Calculated properties

Fe₃VNb₂ in R-3m
functional: DFT-r2SCAN
quadrupole coupling size (V): 2.02 MHz
highest NQR line (V): 0.434 MHz
field gradient Vzz (Fe): -2.93 ×10²¹ V/m²
field gradient's asymmetry (Fe): 0.14

Y2Mg in Cmcm
functional: DFT-r2SCAN
elastic constant (C11): 63.8 GPa
elastic constant (C12): 38.9 GPa
elastic constant (C13): 26.8 GPa
elastic constant (C22): 85.0 GPa
elastic constant (C23): 5.2 GPa
elastic constant (C33): 92.4 GPa

AuFr₂AsCl₆ in Fm-3m
functional: DFT-HSE06
theoretical least direct gap: 2.24 eV
theoretical band gap with spin-orbit coupling: 0.72 eV
theoretical least direct gap with spin-orbit coupling: 2.14 eV

Ba3Cu2Zn in P4/mmm
functional: DFT-r2SCAN
states at the Fermi level per eV per atom of its element (Ba 5d): 1.22
states at the Fermi level per eV per atom of its element (Cu 3d): 0.077
states at the Fermi level per eV per atom of its element (Zn 3d): 0.007

Mn₄MgSi₈O₂₂ in P1
functional: r²SCAN+U shifted to the HSE06 gap
refractive index at 589 nm (at 12° from c): 1.21
refractive index at 589 nm (at 36° from b): 1.66
refractive index at 589 nm (at 59° from b): 2.06

SrBa₂SbO₆ in Fm-3m
functional: DFT-r2SCAN
electrons per atom (filled shells, Ba 5p): 5.9
band centre from the Fermi level (filled shells, Ba 5p): -11.10 eV
electrons per atom (filled shells, Sb 5s): 0.6
band centre from the Fermi level (filled shells, Sb 5s): -6.72 eV
electrons per atom (filled shells, Sb 5p): 1.0
band centre from the Fermi level (filled shells, Sb 5p): -3.63 eV

Au₃RuHf₂ in P4mm, 99Ru Mössbauer parameters
functional: DFT-r2SCAN
isomer shift against Ru metal (Ru): -0.45 mm/s
quadrupole coupling (Ru): -1.37 mm/s
field gradient Vzz (Ru): -17.6 ×10²¹ V/m²
field gradient's asymmetry (Ru): 0.00

Ta4AlGeC2 in P-6m2
functional: DFT-r2SCAN
reflectance (450 nm): 45 %
reflectance (550 nm): 46 %
reflectance (633 nm): 56 %
reflectance (650 nm): 57 %

CeSr₂N₂Cl₂ in I4/mmm
functional: DFT-r2SCAN
energy above hull: 67 meV/atom
cohesive energy: 4.77 eV/atom
density: 4.46 g/cm³

Mo₆Ta in I4/mmm
functional: DFT-r2SCAN
mean Bader basin volume (Ta): 15.2 Å³
mean Bader basin volume (Mo): 16.1 Å³

CoSbO₄ in Cmmm
functional: r²SCAN+U
bulk over shear modulus: 1.80
longitudinal sound speed: 7.89 km/s
transverse sound speed: 4.46 km/s
mean sound speed: 4.96 km/s
Debye temperature: 682 K
minimum lattice thermal conductivity: 2.0 W/(m K)

AgAuAl2Te4 in I-42m
functional: r²SCAN+rVV10
elastic constant (C11): 67.7 GPa
elastic constant (C12): 48.0 GPa
elastic constant (C13): 46.8 GPa
elastic constant (C33): 71.5 GPa
elastic constant (C44): 20.8 GPa
elastic constant (C66): 25.6 GPa